First-principles data

r2SCAN predicts that In$_{2}$GaN$_{2}$As (P3m1, no. 156) (+1.5% shear, axes [1$\bar{1}$00] and [11$\bar{2}$0]) has a lowest optical-branch frequency at the BZ center (negative for an imaginary mode) of 58.73 cm^-1. HSE06 gives Ba$_{4}$PtP (P2/m, no. 10) (biaxially strained by +1% in the (010) plane, cell otherwise fixed) an average DOS within approximately ±0.2 eV of the Fermi level of 0.530 states/eV per atom. PET-OMat-S (machine-learned potential) gives Ca$_{10}$CuAg (I4/mmm, no. 139) (biaxially strained by +1.2% in the (110) plane) a V/N of 36.5 Å^3/atom. LDA gives ordered Mg$_{0.25}$Zn$_{0.75}$Se$_{0.5}$Te$_{0.5}$ (P3m1, no. 156) (biaxially strained by -3.6% in the (0001) plane, cell otherwise fixed) a calculated direct band gap of 0.604 eV. HSE06 predicts that Co2SiGe2 (P-3m1) (on the lattice of Co2GaGe2) has a lowest optical-branch frequency at the BZ center (negative for an imaginary mode) of 83.49 cm^-1. PBEsol gives Al$_{3}$NAs$_{2}$ (I$\bar{4}$m2, no. 119) (under an applied pressure of 12 GPa) a V/N of 15.9 Å^3/atom. BLYP gives ordered Ge$_{2.5}$Si$_{0.5}$C (R3m, no. 160) an average DOS within approximately ±0.2 eV of the Fermi level of 0.065 states/eV per atom. PET-OMAD-S (machine-learned potential) predicts that Zr$_{2}$Cd (I4/mmm, no. 139) has a lowest optical-branch frequency at the BZ center (negative for an imaginary mode) of 97.77 cm^-1. Experiment gives unstrained MgO (rock salt, Fm-3m) a band gap of 7.7 eV. PBEsol+D3(BJ) gives MgO (Fm-3m) (+3% shear strain between [001] and [110]) a calculated band gap of 4.56 eV. LDA predicts that ZnHfN$_{2}$ (I$\bar{4}$2d, no. 122) (remark: doubtful) has a hole effective mass m$_{h}$* harmonically averaged over directions of 1.366 m₀. r²SCAN+rVV10 predicts that HfCu (P4/nmm, no. 129) has a V/N of 16.5 Å^3/atom. PET-OMAD-S+D3(BJ) (machine-learned potential) predicts that ZrTiSnS$_{6}$ (P3m1, no. 156) (ε = +2% along [11$\bar{2}$0], all other strain components zero) (remark: without LO-TO splitting) has a highest optical phonon frequency at Γ of 365 cm^-1. SevenNet-l3i5 (machine-learned potential) predicts that BaMgBiH (P4/nmm, no. 129) has a C$_{44}$ of 13.31 GPa, a Poisson's ratio (Voigt–Reuss–Hill average) of 0.316, a speed of sound (longitudinal, polycrystalline) of 2.920 km s⁻¹, a speed of sound (shear waves, polycrystal) of 1.515 km s⁻¹ and a Debye temperature from elastic constants of 167.0 K. PBEsol gives BeZn$_{3}$S$_{4}$ (R3m, no. 160) (uniaxial [1$\bar{1}$00] strain of +1.6%) an ε(0) of 8.8. LDA gives CoPt7 (Fm-3m) (remark: doubtful) an average DOS within approximately ±0.2 eV of the Fermi level of 1.458 states/eV per atom and an electron spin polarization in an energy window around E$_{F}$ of -31.71 %. PET-OMat-S (machine-learned potential) gives ordered K$_{0.5}$Na$_{0.5}$AlSi (P4mm, no. 99) a lowest optical-branch frequency at the BZ center (negative for an imaginary mode) of 86.41 cm^-1.